crystal & theory & ε$_{∞}$ (polaron model input) \\
\hline
2H-MoS$_{2}$ & perturbation theory for the dielectric response (r2SCAN) & 11.64 \\